Calculated properties

- InP:Mg ([Mg] = 10^19.1 cm⁻³, growth temperature 750 °C, anion share 0.7): VASP (PBEsol with hybrid band edges) log₁₀ of the free-hole density nh in cm⁻³ 17.55, acceptor binding energy 0.0331 eV, log₁₀(compensating charge density/cm⁻³) 18.73, thermodynamic supersaturation 0.158 eV
- ZnIr2Se4 (C2/m): r2SCAN mass per unit volume 9.25 g/cm3, formation energy with respect to competing phases 144 meV/atom, energy of cohesion 4.05 eV per atom
- HF/TFA (185 °C, 3000 Pa): B3LYP-D3(BJ) (remark: the pressure is the additive's, beside 1,000 Pa of HF) transition state energy on oxide with the additive 0.26 eV
- PtTe2 (P-3m1): optB86b-vdW sliding energy barrier 11.25 meV Å⁻², interlayer slip barrier (harder-to-shear interface if there are two) 11.25 meV Å⁻²
- ZnTe co-doped with 10^16.3 cm⁻³ Li and 10^20.7 cm⁻³ S and grown at 770 °C with an anion share of 1: VASP (PBEsol) log₁₀ of the free-hole density nh in cm⁻³ 19.00, log₁₀(compensating charge density/cm⁻³) 13.19, thermodynamic supersaturation 0.0545 eV
- Hg2Zr5N4 (R-3m): r2SCAN mass per unit volume 9.33 g/cm3, energy of cohesion 5.86 eV per atom, density of states at the Fermi energy 0.418 per eV per atom
- PbThF8 (P-1), gap: HSE06, wavelength: 589, thickness: 500: an independent-particle absorption spectrum with spin-orbit coupling (PBE, with HSE06's shift) calculated energy of the absorption threshold above the fundamental gap, including spin–orbit interaction 0.08 eV, spread in the absorption edge across light polarizations with SOC 0.14 eV, absorption coefficient at 589 nm with SOC 0.00 per μm, maximum theoretical photovoltaic efficiency of a 500 nm thick absorber layer including spin-orbit coupling 0.0 %, real part of the complex refractive index at 589 nm including spin-orbit effects 1.71, birefringence Δn at 589 nm including spin-orbit coupling 0.025
- NdNiSi (I4_1md), (112) facet: RPBE RPBE energy barrier for dissociative chemisorption of N2(g) 1.10 eV, RPBE energy barrier for N2 dissociation from the molecularly adsorbed state 1.62 eV, transition-state energy ETS for dissociative adsorption of N2 with the RPBE functional 1.10 eV, RPBE molecular adsorption energy of N2 -0.51 eV, final-state energy EFS for N2 dissociation (adjacent fragments, RPBE) -0.50 eV